Computed values

Rb2MnO4 (Pnma) by r2SCAN+U -> mean local plus induced spin moment per Mn atom 1 μ_B
Sr2DyCu2GaO7 (Ima2) by r2SCAN meta-GGA -> mean local plus induced spin moment per Cu atom 0.63 μ_B
Ba3Fe2InO8 (P-3m1) by r2SCAN+U -> mean local plus induced spin moment per Fe atom 4.5 μ_B
BaCuO2 (C2/m) by r2SCAN+U -> mean local plus induced spin moment per Cu atom 1 μ_B